First-principles data

Sr4AsPClBr (P2/m); GLLB-SC (remark: doubtful); mean electron effective mass 0.51 m_e
Y₂AsSb (P6₃/mmc); HSE06; density of states within about 0.2 eV of the Fermi level 0.111 states/eV per atom
Sr₂CuO₂Br (R-3m), Te substituting for Br, 1 in every 4 substituted; HSE06 (remark: doubtful: it includes the strain energy of another functional's geometry); substitution energy 3.45 eV
La2Cu3CdSn4 (P-4m2); r²SCAN-L; volume 22.9 Å³/atom
FeNi2O4 (Fd-3m); MS2; density of states within about 0.4 eV of the Fermi level 0.306 states/eV per atom; spin polarisation near the Fermi level 84.99 %; largest spin moment on one atom 1.454 μB
Ta₂W (C2/m), Mo substituting for W, 1 in every 12 substituted; r2SCAN; substitution energy -0.16 eV
Ba2In5Al3 (P-4m2), neutral In vacancy (site 3 of 4), 30-atom cell, from the pure elements; HSE06 (remark: doubtful: it includes the strain energy of another functional's geometry); formation energy 1.30 eV
La2Ti2O7 (C2/m); r2SCAN (remark: doubtful); hole mass (harmonic mean over directions) 1.615 m_e
Ge7Si3 (I-4m2), In substituting for Ge (site 3 of 4), 1 in 21; r²SCAN+rVV10; calculated widest gap near the Fermi level 0.362 eV; calculated gap between filled and empty levels 0.000 eV
Mg₂WRh₃ (P4/mmm), Sn substituting for Mg, 1 in every 8 substituted; PBEsol; density of states within about 0.4 eV of the Fermi level 0.568 states/eV per atom
Ba2Ni2As2N (P-1); r2SCAN; lattice constant a 4.081 Å; lattice constant b 6.291 Å; lattice constant c 6.623 Å; density 6.261 g/cm³; mean distance to the nearest neighbour 2.254 Å; mean distance from Ni to its nearest neighbour 1.791 Å
Co₃Pt₄Cu (P4/mmm); r2SCAN; density of states within about 0.2 eV of the Fermi level 0.691 states/eV per atom; spin polarisation near the Fermi level -54.70 %; largest spin moment on one atom 2.200 μB
Zr₃AlN₂ (P6₃/mmc), Nb substituting for Zr (6-fold site), 1 in every 24 substituted; PBEsol; density of states within about 0.4 eV of the Fermi level 0.449 states/eV per atom
CuAgZnSnS₄ (P2₁); r²SCAN+SOC; volume 21.4 Å³/atom
LaPtAuAl₂, film, in (100) orientation,, film thickness ~9 Å, plane indexed on the ordered lattice; HSEsol; density of states within about 0.2 eV of the Fermi level 0.474 states/eV per atom
Sr2Ag (Pnma); HSE06 (remark: doubtful: it includes the strain energy of another functional's geometry); formation energy -0.17 eV/atom
MnRh₅Cu₂ (I4/mmm), neutral Rh-on-Mn antisite, supercell size: 32 atoms; r2SCAN; density of states within about 0.4 eV of the Fermi level 1.078 states/eV per atom; spin polarisation near the Fermi level 21.44 %; net spin moment of the cell 7.566 μB; largest spin moment on one atom 3.704 μB
Sc₄N₂Te₃ (Pnma), P substituting for Te (4-fold site), 1 in every 12 substituted; HSE06; calculated widest gap near the Fermi level 1.583 eV; calculated gap between filled and empty levels 0.000 eV
CuCo2As2O8 (P-1), Sb substituting for As, 1 in 8; r2SCAN; lattice constant a 5.105 Å; lattice constant b 5.307 Å; lattice constant c 6.678 Å; mean distance from the doped site to its 4 nearest neighbours 1.885 Å; change in volume per atom 1.153 %
L12 CoPt₃, Ga substituting for Pt, dopant: Ga, 8.33%; PBEsol; density of states within about 0.4 eV of the Fermi level 1.239 states/eV per atom; spin polarisation near the Fermi level -48.74 %; net spin moment of the cell 10.49 μB; largest spin moment on one atom 1.866 μB
NiAl8 (I4/mmm), Ga substituting for Al (next to 11 Al and 1 Ni), 1 in 24; WC (remark: doubtful: it includes the strain energy of another functional's geometry); substitution energy 0.11 eV
Be2Ge2PAs3 (C2), B substituting for Ge, 1 in 8; HSE06; calculated widest gap near the Fermi level 1.205 eV; calculated gap between filled and empty levels 0.000 eV
Au3In2Sn (P21/m), (010) surface, 3.8 Å film; r2SCAN; work function 4.26 eV
LiWF₆ (Fm-3m), Na substituting for Li, 1 in every 4 substituted; PBEsol (remark: doubtful: the average over energy may be far from the value at the Fermi level itself, and can even change the other way); density of states within about 0.4 eV of the Fermi level 1.011 states/eV per atom